DFT results

With r2SCAN meta-GGA, we obtain for cleavage along a (111) plane doped with Sn at Ir sites in cubic Ir (space group Fm-3m, No. 225) (3.91 Sn per nm² or 1 per 4 primitive cells of the plane, neutral cell, cut between atomic planes 2.22 Å apart) a rigid separation energy (rigidly separated, far apart) of 4.349 J/m².
With DFT (PBEsol), we obtain for (110) cleavage through a layer of interstitial H in cubic Fe (space group Im-3m, No. 229) (4.55 H per nm² or 1 per 4 primitive cells of the plane, neutral cell, cut between atomic planes 1.97 Å apart) a rigid separation energy (at a rigid opening of 2.2 Å) of 4.925 J/m² and a rigid separation energy (rigidly separated, far apart) of 5.305 J/m².
Calculations on cleavage on the (111) plane of CoAl (space group Pm-3m) (cut between atomic planes 0.81 Å apart, with Al outermost on one side and Co on the other) with r2SCAN meta-GGA (remark: alternating moments, which are left out, would lower it) yield a rigid separation energy (at a rigid opening of 1.4 Å) of 4.349 J/m², a rigid separation energy (at a rigid opening of 1.9 Å) of 5.303 J/m², a rigid separation energy (at a rigid opening of 2.6 Å) of 5.943 J/m², a rigid separation energy (at a rigid opening of 3.6 Å) of 6.254 J/m² and a rigid separation energy (rigidly separated, far apart) of 6.367 J/m².